DFT results

When SiI2CH2CHCH2* → CH2CHCH2* + SiI2* on Si-terminated PtSi(011) (b < a < c) is calculated with rev-vdW-DF2 (remark: a lower path, on which other bonds change too, may exist), the transition-state C–Si bond length for the bond being broken is 2.79 angstrom, the magnitude of the imaginary vibrational wavenumber at the saddle point, slab kept rigid is 162 cm^-1, the net charge on the adsorbate at the saddle point (Bader partitioning) is -0.64 e and the ZPE(TS) − ZPE(reactant state) is -0.03 eV.

We ran rev-vdW-DF2 on the reaction SiFCH3* → CH3* + SiF* on Si-terminated MnP-type RhSi(011) (axes b < a < c) and found that its transition-state C–Si bond length for the bond being broken is 2.20 angstrom, its magnitude of the imaginary vibrational wavenumber at the saddle point, slab kept rigid is 217 cm^-1, its net charge on the adsorbate at the saddle point (Bader partitioning) is 0.21 e and its ZPE(TS) − ZPE(reactant state) is -0.05 eV.

When cyclo[C(CH2CH3)(SiI3)CHCHCHCH](ad) → C2H5C5H4(ad) + SiI3(ad) on CoSi2(111) (Si-terminated) is calculated with rev-vdW-DF2, the transition-state C–Si bond length for the bond being broken is 2.74 angstrom, the magnitude of the imaginary vibrational wavenumber at the saddle point, slab kept rigid is 80 cm^-1, the net charge on the adsorbate at the saddle point (Bader partitioning) is -0.89 e and the ZPE(TS) − ZPE(reactant state) is -0.08 eV.

We ran rev-vdW-DF2 on SiFCH3* → CH3* + SiF* on Si-terminated NiSi2(111) and found that its transition-state C–Si bond length for the bond being broken is 2.19 angstrom, its magnitude of the imaginary vibrational wavenumber at the saddle point, slab kept rigid is 290 cm^-1, its net charge on the adsorbate at the saddle point (Bader partitioning) is -0.19 e and its ZPE(TS) − ZPE(reactant state) is -0.05 eV.

When the elementary step SiCl(CH3)3* + * → SiCl(CH3)2* + CH3* on Ir(111) is calculated with rev-vdW-DF2 (remark: a lower path, on which other bonds change too, may exist), the transition-state C–Si bond length for the bond being broken is 2.81 angstrom, the magnitude of the imaginary vibrational wavenumber at the saddle point, slab kept rigid is 65 cm^-1, the net charge on the adsorbate at the saddle point (Bader partitioning) is 0.21 e and the ZPE(TS) − ZPE(reactant state) is -0.07 eV.

When the reaction SiCH3* + H* → CH4* + Si* on Si-terminated Mo3Si(110) is calculated with rev-vdW-DF2, the transition-state C–Si bond length for the bond being broken is 2.23 angstrom, the C-H bond length in the transition state (forming bond) is 1.48 angstrom, the magnitude of the imaginary vibrational wavenumber at the saddle point, slab kept rigid is 1272 cm^-1, the net charge on the adsorbate at the saddle point (Bader partitioning) is -0.10 e and the ZPE(TS) − ZPE(reactant state) is -0.09 eV.

When the reaction SiHCH3* → CH3* + SiH* on W(110) is calculated with rev-vdW-DF2, the transition-state C–Si bond length for the bond being broken is 2.32 angstrom, the magnitude of the imaginary vibrational wavenumber at the saddle point, slab kept rigid is 309 cm^-1, the net charge on the adsorbate at the saddle point (Bader partitioning) is -0.40 e and the ZPE(TS) − ZPE(reactant state) is -0.03 eV.

We ran rev-vdW-DF2 on the reaction cyclo[C(CH2CH3)(SiCl3)CHCHCHCH]* → (EtCp)* + SiCl3* on Ru/Si-terminated CsCl-type RuSi(110) (remark: a much lower path may exist) and found that its transition-state C–Si bond length for the bond being broken is 2.48 angstrom, its magnitude of the imaginary vibrational wavenumber at the saddle point, slab kept rigid is 127 cm^-1, its net charge on the adsorbate at the saddle point (Bader partitioning) is -0.59 e and its ZPE(TS) − ZPE(reactant state) is -0.11 eV.

We ran rev-vdW-DF2 on the reaction vtms* → Si(CH3)3* + CH2CH* on Cu(111) (vtms: vinyltrimethylsilane, SiC5H12) and found that its transition-state C–Si bond length for the bond being broken is 2.49 angstrom, its magnitude of the imaginary vibrational wavenumber at the saddle point, slab kept rigid is 93 cm^-1, its net charge on the adsorbate at the saddle point (Bader partitioning) is -0.19 e and its ZPE(TS) − ZPE(reactant state) is -0.02 eV.

When decomposition of adsorbed SiH2CH2CHCH2 to adsorbed CH2CHCH2 and adsorbed SiH2 on Co/Si-terminated CoSi(100) is calculated with rev-vdW-DF2, the transition-state C–Si bond length for the bond being broken is 2.32 angstrom, the magnitude of the imaginary vibrational wavenumber at the saddle point, slab kept rigid is 189 cm^-1, the net charge on the adsorbate at the saddle point (Bader partitioning) is -0.31 e and the ZPE(TS) − ZPE(reactant state) is -0.03 eV.

When the reaction cyclo[C(CH2CH3)(SiCl2)CHCHCHCH]* → (EtCp)* + SiCl2* on Si-terminated IrSi(011) (axes b < a < c) is calculated with rev-vdW-DF2, the transition-state C–Si bond length for the bond being broken is 2.34 angstrom, the magnitude of the imaginary vibrational wavenumber at the saddle point, slab kept rigid is 205 cm^-1, the net charge on the adsorbate at the saddle point (Bader partitioning) is -0.58 e and the ZPE(TS) − ZPE(reactant state) is -0.03 eV.

We ran rev-vdW-DF2 on the splitting of adsorbed cyclo[C(CH2CH3)(SiH2)CHCHCHCH] into surface-bound ethylcyclopentadienyl and SiH2 on the nickel-terminated (100) face of δ-phase Ni2Si (lattice constants b < a < c) and found that its transition-state C–Si bond length for the bond being broken is 3.16 angstrom, its magnitude of the imaginary vibrational wavenumber at the saddle point, slab kept rigid is 43 cm^-1, its net charge on the adsorbate at the saddle point (Bader partitioning) is -0.34 e and its ZPE(TS) − ZPE(reactant state) is -0.13 eV.

When the reaction SiBrCH3* → CH3* + SiBr* on Si-terminated C49-TiSi2(021) (axes a < c < b) is calculated with rev-vdW-DF2, the transition-state C–Si bond length for the bond being broken is 2.13 angstrom, the magnitude of the imaginary vibrational wavenumber at the saddle point, slab kept rigid is 233 cm^-1, the net charge on the adsorbate at the saddle point (Bader partitioning) is -0.38 e and the ZPE(TS) − ZPE(reactant state) is -0.06 eV.

We ran rev-vdW-DF2 on the elementary step SiH2CH3* + * → CH3* + SiH2* on Ni(111) and found that its transition-state C–Si bond length for the bond being broken is 2.38 angstrom, its magnitude of the imaginary vibrational wavenumber at the saddle point, slab kept rigid is 178 cm^-1, its net charge on the adsorbate at the saddle point (Bader partitioning) is 0.28 e and its ZPE(TS) − ZPE(reactant state) is -0.02 eV.